Q: What does DFT (r2SCAN) give for hexagonal Y6RhGa2 [P-62m]?
A: The real relative permittivity (n² − k²) at 633 nm is -0.51 and the dielectric loss factor ε″ at 633 nm wavelength is 12.

Q: What does DFT (r2SCAN) give for hexagonal ScTi2Zn6 [P6/mmm]?
A: The real relative permittivity (n² − k²) at 633 nm is 0.97 and the dielectric loss factor ε″ at 633 nm wavelength is 17.

Q: What does DFT (r2SCAN) give for G-phase Zr6Ni16Si7?
A: The real relative permittivity (n² − k²) at 633 nm is 4.3 and the dielectric loss factor ε″ at 633 nm wavelength is 25.

Task: estimate the DFT (r2SCAN) result for tetragonal La2PdZn4Ga3 [P-4m2].
Answer: real relative permittivity (n² − k²) at 633 nm -4.5 and dielectric loss factor ε″ at 633 nm wavelength 22